Computed values

- amorphous Al2O3 surface at a coverage of 7.2 F atoms per nm², surface F atom (bonded to 2 Al; 0.1 Å above the adsorbate-free surface's top heavy atom) beside intact adsorbed BCl3, adsorbed at an areal density of 0.90/nm²: PBEsol ΔSCF on r2SCAN+rVV10 geometries (remark: its lab check passed, but had no case like this; one small patch, and a learned potential made the glass; the surface is metastable, as it has a lower form; partly dissociated, with a bond stretched by over 18%; at best metastable, as a reacted form is lower; a bond of the surface opens) binding energy Eb of the fluorine 1s level with respect to the vacuum level of the surface without adsorbates (calibrated to one measured line) 692.55 eV
- OH-terminated amorphous HfO2 (6.7 OH nm⁻²), F atom (bonded to Xe; accepting an H bond from O) of intact adsorbed XeF2, adsorbed at an areal density of 0.84/nm²: PBEsol ΔSCF on r2SCAN+rVV10 geometries (remark: its lab check passed, but had no case like this; one small patch, and a learned potential made the glass; at best metastable, as a reacted form is lower; less sure, as electrons probably drifted into a level that the hole pulls down) binding energy Eb of the fluorine 1s level with respect to the vacuum level of the surface without adsorbates (calibrated to one measured line) 689.92 eV
- α-cristobalite SiO2(101) with 4.9 single silanols per nm², F atom (bonded to Ge; accepting an H bond from O; one of 3 alike) of intact adsorbed GeF4, coverage 0.61 per nm²: r2SCAN ΔSCF on r2SCAN+rVV10 geometries (remark: its lab check passed, but had no case like this; at best metastable, as a reacted form is lower) binding energy Eb of the fluorine 1s level with respect to the vacuum level of the surface without adsorbates (calibrated to one measured line) 692.15 eV